First-principles data

At the r²SCAN on HSE06 geometries level, the P_N-Mn_Ga complex in GaN (charge +2, spin 1, about C3v symmetry, nucleus: Mn with 3 N at 1.80 Å and 1 P at 2.16 Å, part of the defect and with the most spin) (remark: not checked against measurements) shows a nuclear quadrupole coupling constant of ⁵⁵Mn of 15.2 MHz.